Simulation summary

Compound & Space group & System & Theory & Remark & Result \\
\hline
zircon-type HfSiO$_{4}$ & - & $\mathrm{Al_{Si}}$–$\mathrm{H_{i}}$ complex, charge -1, spin 1/2, about C1 symmetry, nucleus: H with 4 O at 1.90 to 2.13 Å, 1 Al at 1.93 Å and 1 Si at 1.95 Å, part of the defect and with the most spin & r²SCAN on HSE06 geometries & this charge is never the stable one & ¹H Fermi contact coupling 1236 MHz; ¹H anisotropic hyperfine constant b (A∥ = a + 2b) -6.48 MHz; N↑ − N↓ in the atom's Voronoi cell 0.590 electrons \\
reaction MoH2Cp2* → MoHCp2* + H* on Mo(110) precovered with 4.6 NH per nm² & - & 1.75 nm² cell & harmonic transition-state theory on optB88-vdW//rev-vdW-DF2 & the same calculation in rev-vdW-DF2 missed its lab check on clean surfaces' barriers; an adsorbate's ring lies on the surface, and has nearly left its metal; may be too fast, as any rise to the separated fragments isn't counted & log10(k$_{1}$/s⁻¹), forward step, T = 200 °C 12.1; log10(k$_{1}$/s⁻¹), forward step, T = 300 °C 12.3; log10(k$_{1}$/s⁻¹), forward step, T = 400 °C 12.5 \\
cubic La$_{2}$O$_{3}$ & #206 & point defect $\mathrm{Ta_{i}}$ & G0W0 from r²SCAN + r²SCAN relaxation energies & a lower state may be missing; spin-orbit coupling matters here, and is left out; less sure for a partly filled d or f shell; r2SCAN misplaces the host's 4f levels; an unsure finite-size correction; a charge may not be stable; the host's gap may be too narrow; not converged with the cell's size; not checked against measurements & (5+/4+) charge transition level above the VBM 3.41 eV \\
AlN & - & $\mathrm{Be_{Al}}$–$\mathrm{Ge_{Al}}$ complex, charge +1, spin 1/2, about C1 symmetry, nucleus: Al with 4 N at 1.86 to 1.90 Å, 1.89 Å from the atom with the most spin & HSE & the isotropic part lacks core polarization & isotropic ²⁷Al HFCC -27.4 MHz; axial part b of the aluminum-27 hyperfine interaction (A∥ = A$_{iso}$ + 2b) 1.08 MHz \\
bare (100)-oriented copper surface & - & ordered monolayer of C6H6O (R-OH → RO* + ½ H2, R = phenyl), 5.26 molecules per nm², 2 per cell & optB88-vdW on rev-vdW-DF2 geometries & not checked against measurements; noisy by about 0.05 eV & work function Φ of the uncoated substrate 4.83 eV \\
HfS$_{2}$(P-3m1):N_S 2.08%, 6.2×10²⁰ cm⁻³ & - & bulk layered crystal, periodic array of neutral dopants, at the undoped r2SCAN+rVV10 lattice, no spin-orbit coupling & LAK on r²SCAN+rVV10 geometries & the same calculation in HSE06 missed its lab check & c-axis optical mass m*$_{opt}$ (undoped host, rigid bands, same hole concentration) 0.402 m₀; optical effective mass perpendicular to the c axis of the undoped host in the rigid-band approximation at the same hole concentration 1.92 m₀ \\
one Kr atom on free-standing monolayer 1H-MoS2 with a hole of one ring (three Mo and three S columns) & - & - & RPBE-D3(0) on r²SCAN+rVV10 geometries & r2SCAN+rVV10 missed its lab check on the few such cases measured; the empty sheet may be in a higher spin state & E$_{ad}$ at the equilibrium physisorption distance (negative means bound) -0.360 eV \\
short-circuited Ru(0001)/Hf$_{0.5}$Zr$_{0.5}$O$_{2}$(111)/Ru(0001) capacitor with a polar Pca2_1 film & - & 6 cation planes thick, ordered alloy, hcp Ru strained to fit the film, abrupt single-domain model, polarization counted from cubic fluorite, with Hf in place of all the outermost cations at its top interface, polarized away from the top interface & PBEsol on r²SCAN+rVV10 geometries & the same calculation in HSE06 missed its lab check & Φ$_{n}$ (P pointing away from the interface) 1.49 eV; Φ$_{n}$ (P pointing toward the interface) 1.75 eV; hole barrier height for polarization directed away from the interface 2.53 eV; hole Schottky barrier height with polarization pointing toward the interface 2.27 eV \\
a bilayer of ZrSSe (Se-Zr-S from the bottom) on ZrSSe (S-Zr-Se from the bottom) sliding from AbC AcB to AbC BaC stacking & - & sites lettered from the bottom, anions in capitals & optB86b-vdW & the same calculation in r2SCAN+rVV10 missed its lab check; sensitive to the choice of valence shells & shear DW width (FK model) 4.22 nm \\
I transfer to the surface (AlI$_{3}$* → AlI$_{2}$* + I*) on the Al-terminated Al$_{3}$Ti(110) slab with a preadsorbed Br layer of 8.6 atoms nm⁻² & - & 1.4 nm² cell & RPBE//rev-vdW-DF2 & the surface itself rearranges; the layer rearranges into a lower form than its reference; an adsorbed state may be short-lived; it may split as it lands; the layer has a lower arrangement that the search missed; counts from the reactant's rearranged layer; the top may be too high, as its layer is in a higher form than the reactant's; may include a further rebuilding of the surface & intrinsic activation energy of the surface step, from the adsorbed reactant 1.96 eV \\
reaction of TaF$_{3}$I$_{2}$ with HI to form TaF$_{2}$I$_{3}$ and HF in the gas phase & - & - & ωB97X-D3(BJ) & - & length of the first reactant's tantalum–fluorine bond undergoing reaction 1.88 angstrom; Mayer bond order of the reacting Ta-F bond in the first reactant 1.06; Ta Hirshfeld charge (first reactant) 0.70 e; r(H-I) for the reacting bond of reactant 2 1.61 angstrom; Mayer bond order in reactant 2 of the H–I bond involved in the reaction 0.99 \\
gaseous Rh(acac)(C2H4) & - & name: (acetylacetonato)(ethylene)rhodium & binary-encounter-Bethe (BEB) theory on G0W0 levels//ωB97X-D3(BJ) & not checked against measurements & total electron ionization cross section at 50 eV 28.4 Å²; total electron ionization cross section at 70 eV 30.0 Å²; total electron ionization cross section at 100 eV 29.4 Å²; total electron ionization cross section at 200 eV 23.7 Å²; total electron ionization cross section at 500 eV 14.1 Å²; total electron ionization cross section at 1000 eV 8.60 Å² \\